Compound, Space group, System, Method, Remark, Result
orthorhombic Sc-Hf-Pt compound ScHf3Pt2(010) surface, #26, 8.1 Å thick, DFT-HSE06, -, work function φ 3.5 eV
Y5IrRhO12, C2, -, SevenNet-0 (machine-learned potential), -, isotropic aggregate V_S 2.929 km/s; elastic-constant Debye temperature T_D 411.0 K
orthorhombic lanthanum silver silicide LaAgSi, #63, -, PET-OMAD-S (machine-learned potential), -, cell volume per atom 22 Å³/atom
orthorhombic ordered Hg0.25Zn0.75Te, #25, -, DFT-r2SCAN, -, calculated electronic band gap 1.1 eV
cubic Mn-Fe-Al compound MnFe2Al, #216, "v_Fe⁰ defect (next to 4 Fe and 4 Mn), 32 atoms/cell", DFT-r2SCAN, -, average outward movement of the atoms coordinating the defect site -0.167 Å; displacement d_max of the most displaced host atom 0.201 Å
monoclinic Ca-Ni-In compound CaNi2In2(001) surface, #12, 9.7 Å thick, r²SCAN+rVV10, doubtful, density of states within about 0.2 eV of the Fermi energy 0.637 states/eV per atom
triclinic Al5InP2Sb4, #1, "v_P⁰ defect (next to 3 Al and 1 In), 36-atom host supercell, chemical potentials taken from the elemental phases", r²SCAN+D3(BJ)-ATM, doubtful: it includes the strain energy of another functional's geometry, formation energy E_f 3.3 eV
MgMnRhPt, F-43m, "(110) surface, 4.3 Å film", DFT-PBEsol, -, avg. NN distance r_NN 2.579 Å; film thickness measured between the outermost atomic centers 2.901 Å; shortest interatomic distance 2.537 Å
tetragonal Y-Rh-Al compound Y2RhAl8, #123, "v_Al⁰ defect (site 1 of 3), 33-atom host supercell, chemical potentials taken from the elemental phases", DFT-PBEsol, -, formation energy E_f 1.5 eV
orthorhombic ordered In0.4Ga0.6As0.2Sb0.8(010) surface, #44, 8.8 Å thick, DFT-HSE06, -, calculated electronic band gap 0.9 eV
cubic Y-Pt-Au-In compound YPtAuIn, #216, "Pt_Y⁰ defect, 32-atom host supercell, chemical potentials taken from the elemental phases", DFT-PBEsol, -, formation energy E_f 2.7 eV
Sc2HfGa, -, "(110) film, about 9 Å thick (on the ordered crystal's own axes)", vdW-DF3-opt2, -, density of states within about 0.2 eV of the Fermi energy 1.255 states/eV per atom
rhombohedral Ru-Co-Ni-Al compound Ru2CoNi2Al3, #160, "v_Co⁰ defect, 32 atoms/cell", DFT-PBEsol, -, density of states within about 0.4 eV of the Fermi energy 0.683 states/eV per atom; spin polarisation near the Fermi level -31.75 %; net spin magnetic moment per cell 8.329 μB; highest spin moment of any atom 1.756 μB
tetragonal Mn-Al compound MnAl, #123, "Au_Al defect, substituted fraction x = 1/16", DFT-HSE06, doubtful: it includes the strain energy of another functional's geometry, substitution energy E_sub -0.5 eV
triclinic Ru-Ag-Cu compound Ru3Ag2Cu2, #2, -, SevenNet-l3i5 (machine-learned potential), -, cell volume per atom 15 Å³/atom
hexagonal scandium vanadium boride ScVB4(11-20) surface, #191, 7.6 Å thick, DFT-r2SCAN, -, surface energy 3.4 J/m^2